Calculations on a (110)-oriented surface of tetragonal KInS2 (I-42d, #122) (film thickness 5.1 Å) with PET-OMAD-S (machine-learned potential) yield a surface energy of 0.18 J/m². Calculations on a (001)-oriented surface of theta-Al2O3 (film thickness 16.5 Å) with MACE-MPA-0 (machine-learned potential) yield a surface energy of 1.35 J/m². Experimentally, Al2O3 (phase not stated) has a mean surface energy of 0.905 J/m² (polycrystal).